Calculated properties

At the DFT-r2SCAN level, Sr2Pd4Zn3Ge [P-4m2] shows a mean Bader charge (Sr) of 1.42 e, a mean Bader charge (Pd) of -0.81 e, a mean Bader charge (Zn) of 0.15 e and a mean Bader charge (Ge) of -0.06 e.
At the r2SCAN+rVV10 level, C13H17NO3 [P-1] shows a mean Bader charge (C) of 0.26 e, a mean Bader charge (H) of 0.10 e, a mean Bader charge (O) of -1.25 e and a mean Bader charge (N) of -1.35 e.
At the r2SCAN+rVV10 level, TaTe2 (tantalum ditelluride) [C2/m] shows a mean Bader charge (Ta) of 1.25 e and a mean Bader charge (Te) of -0.62 e.
According to DFT-r2SCAN, MgHfRhIr [F-43m] has a mean Bader charge (Mg) of 1.60 e, a mean Bader charge (Hf) of 1.75 e, a mean Bader charge (Rh) of -1.31 e and a mean Bader charge (Ir) of -2.04 e.
At the DFT-r2SCAN level, Mg2ScNbN4 [P2/m] shows a mean Bader charge (Mg) of 1.72 e, a mean Bader charge (Sc) of 1.89 e, a mean Bader charge (Nb) of 2.42 e and a mean Bader charge (N) of -1.94 e.
According to DFT-r2SCAN, CrSnSeF2 [P4/mmm] has a mean Bader charge (Cr) of 1.58 e, a mean Bader charge (Sn) of 1.00 e, a mean Bader charge (Se) of -0.96 e and a mean Bader charge (F) of -0.81 e.
According to DFT-r2SCAN, CsKRe2O8 [R-3m] has a mean Bader charge (Cs) of 0.94 e, a mean Bader charge (K) of 0.90 e, a mean Bader charge (Re) of 2.90 e and a mean Bader charge (O) of -0.95 e.
According to DFT-r2SCAN, TlHCO2 [Pnna] has a mean Bader charge (Tl) of 0.79 e, a mean Bader charge (H) of 0.06 e, a mean Bader charge (C) of 1.70 e and a mean Bader charge (O) of -1.27 e.
At the DFT-r2SCAN level, Ac2VN3 [C2/c] shows a mean Bader charge (Ac) of 1.80 e, a mean Bader charge (V) of 1.62 e and a mean Bader charge (N) of -1.74 e.
At the DFT-r2SCAN level, GdNiGe3 [Cmmm] shows a mean Bader charge (Gd) of 1.54 e, a mean Bader charge (Ni) of -0.51 e and a mean Bader charge (Ge) of -0.34 e.
At the r2SCAN+U level, Li4HfVO6 [C2] shows a mean Bader charge (Li) of 0.90 e, a mean Bader charge (Hf) of 2.62 e, a mean Bader charge (V) of 2.18 e and a mean Bader charge (O) of -1.40 e.
According to r2SCAN+rVV10, CsCuS6 [P-1] has a mean Bader charge (Cs) of 0.84 e, a mean Bader charge (Cu) of 0.50 e and a mean Bader charge (S) of -0.22 e.